With GGA-PBEsol, we obtain for perovskite SrTiO3:Zr (1 Zr_Ti per 4 f.u.) ((110) film coherently strained to SrRuO3, space group P1, pseudocubic axes with a ≤ b) (remark: not checked against measurements; for one orientation of the dopants) a lattice constant a of 3.939 Å, a lattice constant b of 3.941 Å, a lattice constant c of 3.900 Å, a volume per formula unit of 60.53 Å³, a mean bond angle at the anions that join octahedra of 164.4 degrees and a largest deviation of a cell angle from 90° of 1.2 degrees. Calculations on the aqueous reaction Si(NH2)(OH)2-NH2 + HF + H3O⁺ (Si–N cleavage, silicon nitride cluster model) (associative route in 1 M pre-associated etchant with 3 extra explicit solvent waters, an alternative to the lowest-lying route located) with PBE0-D3(BJ)/SMD//B3LYP-D4 (remark: this method missed its lab check; ωB97M-V's Si-N barriers are far below those from measured etch rates) yield a Gibbs energy barrier at 25 °C (largest rise from the reactants or any minimum reached first) of 48.4 kJ/mol. Calculations on the reactant complex of the gas-phase protolysis Cu(Me-amd) + N2H4 → Cu(NH2NH) + HMe-amd (singlet; HMe-amd: N,N'-dimethylacetamidine, Me-amd: N,N'-dimethylacetamidinate) with ωB97X-D3(BJ) yield a Cu-N distance (bond that the reaction breaks) of 1.88 Å, a Cu-N Mayer bond order (bond that the reaction breaks) of 0.77, a H-N distance (bond that the reaction breaks) of 1.03 Å, a H-N Mayer bond order (bond that the reaction breaks) of 1.00, a Cu-N distance (bond that the reaction forms) of 1.95 Å and a Cu-N Mayer bond order (bond that the reaction forms) of 0.53. With PBEsol ΔSCF on r2SCAN+rVV10 geometries, we obtain for a Cl atom (in Cl4Mo; bonded to Mo, and to 2 Ni of the surface) of reacted MoCl5 (split into Cl4Mo (on Ni and Si) and Cl (on Si)) on bare NiSi (010) substrate (Pnma axes, b < a, c) (coverage = 0.89/nm2) (remark: not checked against measurements; the thin slab distorts; the surface is metastable, as it has a lower form; other products may be lower) a core-level Cl 2p3/2 binding-energy shift (relative to Cl bonded to H in gaseous HCl, after adding the adsorbate-free surface's work function) of -4.14 eV.